DFT results

Formula	Theory	Remark	Result
rhombohedral AgInO2 (01-12) with a hexagonal Ti (10-10) overlayer	r2SCAN+rVV10	this method failed a lab check: work of separation	separation work 4.93 J m⁻²
Fm-3m YB12(110) on F-43m GaP(110)	r2SCAN+rVV10	this method failed a lab check: work of separation	separation work 2.13 J m⁻²
trigonal MgBr2 (0001) with a face-centered cubic Al (111) overlayer	r2SCAN+rVV10	this method failed a lab check: work of separation	separation work 0.230 J m⁻²
Pnma SrHfO3(010) on Pnma SrZrO3(010)	r2SCAN+rVV10	-	separation work 2.99 J m⁻²; minimum atom–atom distance between film and substrate 2.07 angstrom; interfacial dipole energy 1.61 eV
cubic CaO (100) with a hexagonal Tm (10-11) overlayer	r2SCAN+rVV10	this method failed a lab check: work of separation	separation work 1.15 J m⁻²
rhombohedral CdCl2 (0001) with a cubic BaF2 (111) overlayer	r2SCAN+rVV10	-	separation work 0.194 J m⁻²; minimum atom–atom distance between film and substrate 3.03 angstrom; interfacial dipole energy 0.260 eV
orthorhombic CsS (101) with a NaCl-type NaI (110) overlayer, coincidence cell 2	r2SCAN+rVV10	-	separation work 0.254 J m⁻²; minimum atom–atom distance between film and substrate 2.76 angstrom; interfacial dipole energy 2.52 eV
orthorhombic Te2SO7 (010) with a cubic AgBr (100) overlayer	r2SCAN+rVV10	-	separation work 0.191 J m⁻²; minimum atom–atom distance between film and substrate 2.54 angstrom; interfacial dipole energy 0.382 eV
monoclinic HfO2 (111) with a monoclinic ZrTe3 (001) overlayer	r2SCAN+rVV10	this method failed a lab check: work of separation	separation work 0.436 J m⁻²
Fm-3m Al(100) on I4/mmm MoSi2(001)	r2SCAN+rVV10	-	separation work 2.46 J m⁻²; minimum atom–atom distance between film and substrate 2.43 angstrom; V_CPD -0.279 eV
Fd-3m Ge(100) on Fm-3m PbTe(100)	r2SCAN+rVV10	-	separation work 0.796 J m⁻²; minimum atom–atom distance between film and substrate 2.69 angstrom; interfacial dipole energy 0.585 eV
TiO2 (101) [P42/mnm] with a hexagonal PbI2 (0001) [4H polytype] overlayer	r2SCAN+rVV10	-	separation work 0.212 J m⁻²; minimum atom–atom distance between film and substrate 3.26 angstrom; interfacial dipole energy -0.131 eV
P63/mmc Hf(10-11) on Cm B4C(010)	r2SCAN+rVV10	this method failed a lab check: work of separation	separation work 5.23 J m⁻²
cubic Bi4Si3O12 (110) with a eulytine-type Bi4Ge3O12 (110) overlayer	r2SCAN+rVV10	-	separation work 1.23 J m⁻²; minimum atom–atom distance between film and substrate 2.17 angstrom; interfacial dipole energy 0.0721 eV
cubic SrO (100) with a monoclinic BiVO4 (010) overlayer	r2SCAN+rVV10	-	separation work 0.935 J m⁻²; minimum atom–atom distance between film and substrate 2.37 angstrom; interfacial dipole energy 3.12 eV
B1 LiH (100) with a rhombohedral Ni3Se2 (10-11) overlayer	r2SCAN+rVV10	this method failed a lab check: work of separation	separation work 0.576 J m⁻²
Cmcm BaPd(010) on P63/mcm Ti5Si3(10-10)	r2SCAN+rVV10	-	separation work 1.67 J m⁻²; minimum atom–atom distance between film and substrate 2.56 angstrom; V_CPD -1.61 eV
cubic IrP3 (100) with a B1 LiH (100) overlayer	r2SCAN+rVV10	-	separation work 0.390 J m⁻²; minimum atom–atom distance between film and substrate 2.54 angstrom; interfacial dipole energy -0.732 eV
α-Li2O (111) with a cubic NaCl (100) overlayer	r2SCAN+rVV10	-	separation work 0.230 J m⁻²; minimum atom–atom distance between film and substrate 2.75 angstrom; interfacial dipole energy 0.238 eV
orthorhombic SnWO4 (010) with a rhombohedral CaCO3 (10-14) overlayer, coincidence cell 3	r2SCAN+rVV10	-	separation work 0.280 J m⁻²; minimum atom–atom distance between film and substrate 2.37 angstrom; interfacial dipole energy -0.451 eV
monoclinic InTaO4 (11-1) with a hexagonal ZnS (10-10) [4H polytype] overlayer	r2SCAN+rVV10	-	separation work 0.803 J m⁻²; minimum atom–atom distance between film and substrate 1.94 angstrom; interfacial dipole energy 0.308 eV
orthorhombic ScAlN2 (010) [wurtzite (10-10)] with a cubic NaCl (110) overlayer, coincidence cell 2	r2SCAN+rVV10	-	separation work 0.760 J m⁻²; minimum atom–atom distance between film and substrate 2.33 angstrom; interfacial dipole energy -0.289 eV
cubic Ge (100) with a tetragonal MgF2 (110) overlayer, coincidence cell 2	r2SCAN+rVV10	-	separation work 0.585 J m⁻²; minimum atom–atom distance between film and substrate 2.07 angstrom; interfacial dipole energy 0.115 eV
rhombohedral SbI3 (01-12) with an orthorhombic SrSi6N8 (010) overlayer	r2SCAN+rVV10	-	separation work 0.504 J m⁻²; minimum atom–atom distance between film and substrate 2.18 angstrom; interfacial dipole energy 0.592 eV